First-principles data

Ti4CN(100) (I-4m2), 4.2-Å-thick slab by vdW-DF-cx → WF 3.20 eV
NiFe2Ru(110) (P4/mmm), 6.3-Å-thick slab by DFT-PBE → WF 4.84 eV
Heusler Co2FeGe (Fm-3m), (110) surface, 6.0 Å film by DFT (LDA) → WF 4.86 eV
Cr2NiTe4(001) (C2/m), 17.9-Å-thick slab by DFT (r2SCAN) (remark: doubtful) → WF 4.77 eV
TaMoSe4 (C2/m), sheet, 2 layers by DFT (r2SCAN) → WF 5.61 eV
HfZr2N3 (P21/m), (100) surface, 16.8 Å film by DFT-PBE → WF 3.76 eV
Ru2RbGe2(010) (Fddd), 5.3-Å-thick slab by DFT-PBE → WF 3.03 eV
WNbCN(11-20) (P3m1), 5.8-Å-thick slab by DFT (LDA) → WF 4.18 eV
tungsten monocarbide(001) (Cmcm), 4.5-Å-thick slab by DFT-PBEsol → WF 4.61 eV; vs experiment: WC (P-6m2): work function 3.7 eV
TiSi, (010) film, about 8 Å thick, with Zr for the outermost Ti by DFT-PBE → WF 3.30 eV
iron monosulfide, two-dimensional crystal by DFT (r2SCAN) → WF 4.94 eV
NiAuSb2(11-20) (P-3m1), 8.4-Å-thick slab by DFT-PBE → WF 4.56 eV
NiLaBN(100) (P4/nmm), 5.6-Å-thick slab by DFT-PBEsol → WF 2.67 eV
WTaC(11-20) (P3m1), 4.6-Å-thick slab by DFT-PBEsol → WF 3.88 eV
TaTi(010) (Cmmm), 6.9-Å-thick slab by RPBE → WF 4.06 eV
marcasite lithium superoxide(001), 3.9-Å-thick slab by DFT-PBE → WF 4.24 eV
TiHfN2(10-10) (P-3m1), 5.3-Å-thick slab by RPBE → WF 3.43 eV
Ga3Ti, thin (100)-oriented layer, film thickness ~8 Å by DFT-PBEsol → WF 4.44 eV
Al3ZnC3(11-20) (R3m), 5.1-Å-thick slab by DFT-PBEsol → WF 4.24 eV
Cu2AgPt(110) (Pmm2), 4.4-Å-thick slab by DFT (LDA) → WF 5.45 eV
Si4C(100) (I-4m2), 7.0-Å-thick slab by DFT-PBEsol (remark: doubtful: the cells may differ in a second way, such as a distortion that only some of them made, so their differences needn't come from the stated change) → WF 4.81 eV
Pt2GeSi, thin (100)-oriented layer, slab thickness of about 7 Å, indexed in the ordered cell, Ge atoms nearest the surface replaced with Pd by RPBE → WF 4.65 eV
eta-AuSn4 (Ccce), (010) surface, 11.8 Å film by vdW-DF → WF 3.87 eV
Ag6Au(11-20) (R-3), 7.6-Å-thick slab by DFT-PBEsol → WF 4.24 eV
WMoN2 (Pmm2), (110) surface, 9.1 Å film by DFT (LDA) → WF 3.85 eV
MoWSe4, substitutional phosphorus impurity at the selenium site (next to 2 Mo and 1 W) in a sheet, 1-in-24 replacement by DFT-PBEsol (remark: doubtful) → WF 5.26 eV
SrSnP, (100) film, about 9 Å thick (on the ordered crystal's own axes), with Cd for the outermost Sn by PBE+SOC → WF 3.31 eV
tantalum(III) nitride(11-20) (P-6m2), 4.4-Å-thick slab by DFT (LDA) → WF 4.37 eV; vs experiment: TaN (phase not stated): work function 4.3 eV (film, approximate, gate metal)
PbSi3C3Sn, neutral C vacancy (site 1 of 3) in a sheet, 32-atom cell by DFT-PBEsol (remark: doubtful) → WF 3.85 eV
NiAl, (110) film, about 14 Å thick, with Mg for the outermost Al by DFT-PBEsol → WF 4.08 eV
cobalt monoboride(010) (Cmcm), 14.3-Å-thick slab by DFT-PBEsol → WF 5.16 eV
2H-WSSe (P63mc), two-dimensional crystal, 4-layer slab by PBE+D3(BJ) (remark: doubtful) → WF 3.28 eV